{"formula": "N on O's site near the interface of amorphous HfO2 on amorphous In3GaZn2O8", "case": "0.5 Å into the amorphous In3GaZn2O8 from interface 1", "xc": "TASK", "remark": "one site in one model; one charge is only metastable; the glass itself may hold the carrier; the same calculation in HSE06 missed its lab check", "ε(+1/0) − E_VBM, a-In3GaZn2O8 [eV]": -0.02}